[PBEsol] Ca1 Cu1 P1 [P63/mmc, no. 194], -1% biaxial strain parallel to (0001) (remark: doubtful): mean in-plane normal stress in the tension-positive convention = -2.107 GPa
[PBE] Ba1 Hf2 O6 Sr1 [P4/mmm, no. 123], -2% biaxial strain parallel to (001): mean in-plane normal stress in the tension-positive convention = -8.325 GPa
[rev-vdW-DF2] S2 Sn1 Zn1 [R3m, no. 160], -1.2% biaxial strain parallel to (0001) (remark: doubtful): mean in-plane normal stress in the tension-positive convention = -1.377 GPa
[PBE] cinnabar-type CdTe [P3121], +3% biaxial strain in the (10-10) plane, other dimensions held: mean in-plane normal stress in the tension-positive convention = 2.373 GPa
[PBEsol] CuZnCr4O8 [I-4m2], +1.2% biaxial strain in the (100) plane (remark: doubtful): mean in-plane normal stress in the tension-positive convention = 3.280 GPa
[PBEsol] Hf1 O6 Sr2 Ti1 [Fm-3m, no. 225], +2% (001) biaxial strain, out-of-plane dimension fixed: mean in-plane normal stress in the tension-positive convention = 7.878 GPa
[PBEsol] Ge2 N8 Si3 Sn1 [Pm, no. 6], +3.6% biaxial strain parallel to (001): mean in-plane normal stress in the tension-positive convention = 9.540 GPa